{"compound": "FeCo6P4", "space_group": "P-6m2", "system": "neutral V(P) center (6-fold site), 33-atom cell, from the pure elements", "method": "r2SCAN", "remark": "not the ground state; doubtful: it includes the strain energy of another functional's geometry", "defect formation energy [eV]": 2.34}
{"compound": "Mg3Pd12Ga", "space_group": "P4/mmm", "system": "neutral N interstitial, 32-atom cell, from the pure elements", "method": "r2SCAN", "defect formation energy [eV]": 1.26}
{"compound": "CdZn7SeTe7", "space_group": "Pm", "system": "neutral Zn(Te) center (site 6 of 7), 32-atom cell, from the pure elements", "method": "PBEsol", "defect formation energy [eV]": 2.85}
{"compound": "Hf3Cu6Ga5", "space_group": "C2/m", "system": "neutral V(Hf) center (17-fold site), 28-atom cell, from the pure elements", "method": "HSE06", "remark": "doubtful: it includes the strain energy of another functional's geometry", "defect formation energy [eV]": 3.08}
{"compound": "Pt6Ge3Si", "space_group": "C2/m", "system": "neutral Ge(Pt) center (next to 3 Ge, 5 Pt and 2 Si), 30-atom cell, from the pure elements", "method": "HSE06", "remark": "doubtful: it includes the strain energy of another functional's geometry", "defect formation energy [eV]": 1.93}
{"compound": "Ta4Ni5Sn5", "space_group": "I-4", "system": "neutral V(Sn) center (9-fold site), 28-atom cell, from the pure elements", "method": "vdW-DF3-opt2", "remark": "doubtful: it includes the strain energy of another functional's geometry", "defect formation energy [eV]": 4.65}
{"compound": "TaMo3Se6Te2", "space_group": "P1", "system": "neutral Mo(i) center, 24-atom cell, from the pure elements", "method": "vdW-DF-cx", "remark": "doubtful: it includes the strain energy of another functional's geometry", "defect formation energy [eV]": 1.51}
{"compound": "orthorhombic TiNiSi", "system": "neutral Ni(Ti) center, 24-atom cell, from the pure elements", "method": "HSE06", "remark": "doubtful: it includes the strain energy of another functional's geometry", "defect formation energy [eV]": 2.25}
{"compound": "Ba3Cu2Si4", "space_group": "C2/m", "system": "neutral V(Si) center (next to 2 Cu and 1 Si), 27-atom cell, from the pure elements", "method": "r2SCAN", "defect formation energy [eV]": 1.57}
{"compound": "Tl2CdGeSe4", "space_group": "I-42m", "system": "neutral Ge(Se) center, 32-atom cell, from the pure elements", "method": "HSE06", "remark": "doubtful: it includes the strain energy of another functional's geometry", "defect formation energy [eV]": 2.99}
{"compound": "Ca3PdIn3Ge2", "space_group": "P31m", "system": "neutral Pd(Ge) center, 27-atom cell, from the pure elements", "method": "HSE06", "remark": "doubtful: it includes the strain energy of another functional's geometry", "defect formation energy [eV]": -0.56}
{"compound": "Fr4AuCl3", "space_group": "Cmmm", "system": "neutral V(Au) center, 32-atom cell, from the pure elements", "method": "r²SCAN+rVV10", "remark": "doubtful: it includes the strain energy of another functional's geometry", "defect formation energy [eV]": 0.50}
{"compound": "Pd2AuSn4", "space_group": "R-3m", "system": "neutral Sn(Au) center, 28-atom cell, from the pure elements", "method": "r2SCAN", "defect formation energy [eV]": 0.66}
{"compound": "Sn5GeSi4", "space_group": "Cm", "system": "neutral Ge(Si) center (next to 4 Sn), 30-atom cell, from the pure elements", "method": "SOGGA", "defect formation energy [eV]": -0.20}
{"compound": "HfZrCN", "space_group": "P4mm", "system": "neutral N(C) center (next to 4 Hf and 2 Zr), 48-atom cell, from the pure elements", "method": "r2SCAN", "defect formation energy [eV]": -1.72}
{"compound": "Ca2Pt3Zn", "space_group": "R-3m", "system": "neutral V(Pt) center, 24-atom cell, from the pure elements", "method": "PBEsol", "defect formation energy [eV]": 2.52}
{"compound": "MgCdZnO3", "space_group": "P-4m2", "system": "neutral Zn-on-Mg antisite, 48-atom cell, from the pure elements", "method": "vdW-DF-C09", "remark": "doubtful: it includes the strain energy of another functional's geometry", "defect formation energy [eV]": 2.37}
{"compound": "ScZn2Ge", "space_group": "P4/mmm", "system": "neutral Sc(Ge) center, 32-atom cell, from the pure elements", "method": "PET-OMat-S (machine-learned potential)", "defect formation energy [eV]": 1.46}
{"compound": "Nb3V8Al", "space_group": "P3m1", "system": "neutral Al(Nb) center (next to 1 Al, 3 Nb and 12 V), 36-atom cell, from the pure elements", "method": "PBEsol", "defect formation energy [eV]": 0.40}
{"compound": "Rb2GeAs2", "space_group": "Ibam", "system": "neutral V(As) center, 30-atom cell, from the pure elements", "method": "MACE-MPA-0 (machine-learned potential)", "defect formation energy [eV]": 1.10}
{"compound": "Rb5H3Cl2", "space_group": "C2/m", "system": "neutral V(Rb) center (12-fold site), 30-atom cell, from the pure elements", "method": "HSE06", "remark": "doubtful: it includes the strain energy of another functional's geometry", "defect formation energy [eV]": 3.30}
{"compound": "La3Pt2", "space_group": "R-3", "system": "neutral V(La) center (5-fold site), 30-atom cell, La-rich", "method": "PBEsol", "remark": "doubtful: a label or description may not fit the structure that was computed", "defect formation energy [eV]": 0.99}
{"compound": "Ba2Sr2Pd", "space_group": "P4/mmm", "system": "neutral N(i) center, 30-atom cell, from the pure elements", "method": "LDA", "remark": "doubtful: it includes the strain energy of another functional's geometry", "defect formation energy [eV]": -2.39}
{"compound": "PtPd3In4", "space_group": "R3", "system": "neutral Pt vacancy, 32-atom cell, from the pure elements", "method": "vdW-DF", "remark": "doubtful: it includes the strain energy of another functional's geometry", "defect formation energy [eV]": 0.63}
{"compound": "Co8Ge", "space_group": "I4/mmm", "system": "neutral H interstitial, 27-atom cell, Co-rich", "method": "r²SCAN+rVV10", "remark": "doubtful: it includes the strain energy of another functional's geometry", "defect formation energy [eV]": 0.35}
{"compound": "La2Ir5B4", "space_group": "Fmmm", "system": "neutral V(Ir) center (site 1 of 3), 33-atom cell, from the pure elements", "method": "r²SCAN+SOC", "remark": "doubtful: it includes the strain energy of another functional's geometry", "defect formation energy [eV]": 3.70}
{"compound": "Sc5AsSe4", "space_group": "Immm", "system": "neutral V(Sc) center (site 2 of 3), 30-atom cell, from the pure elements", "method": "r2SCAN", "defect formation energy [eV]": 0.37}
{"compound": "Ta2VFe3", "space_group": "P63/mmc", "system": "neutral Ta vacancy, 36-atom cell, from the pure elements", "method": "vdW-DF2", "remark": "doubtful: it includes the strain energy of another functional's geometry", "defect formation energy [eV]": 2.46}
{"compound": "Ti6Bi2As", "space_group": "P31m", "system": "neutral As(Bi) center, 27-atom cell, from the pure elements", "method": "HSE06", "remark": "doubtful: it includes the strain energy of another functional's geometry", "defect formation energy [eV]": -1.51}
{"compound": "Zr3MnAl3Si2", "space_group": "P-62m", "system": "neutral Mn-on-Si antisite, 27-atom cell, from the pure elements", "method": "HSE06", "remark": "doubtful: it includes the strain energy of another functional's geometry", "defect formation energy [eV]": 4.06}
{"compound": "InGa4NAs4", "space_group": "Cm", "system": "neutral In(Ga) center (site 3 of 4), 30-atom cell, from the pure elements", "method": "r²SCAN+D3(BJ)", "defect formation energy [eV]": 0.49}
{"compound": "LiCoSO4F", "space_group": "P-1", "system": "neutral Li vacancy, 32-atom cell, from the pure elements", "method": "r²SCAN+rVV10", "remark": "doubtful: it includes the strain energy of another functional's geometry", "defect formation energy [eV]": 4.13}